Simulation summary

Within r2SCAN+rVV10, FE PbZr₀.₅Ti₀.₅O₃ (tetragonal, P4mm, (001) orientation) contacted on both sides by TiC(001) electrodes shorted together (16 cation planes thick, ending in (Zr,Ti)O2 below and PbO above, ordered alloy, rock-salt TiC strained to fit the film, abrupt single-domain model, polarized away from the top interface) (remark: not checked against measurements) is found to have a mean out-of-plane polar shift between the cation and anion sublattices in the bulk of 0.42 Å.

Within r2SCAN+rVV10, (0001)-oriented wurtzite ZnO between short-circuited nitrogen-terminated TiN(111) electrodes (t = 8 cation layers, B1 TiN strain-matched to the film, single-domain state) (remark: not checked against measurements) is found to have a mean out-of-plane polar shift between the cation and anion sublattices in the bulk of 0.63 Å.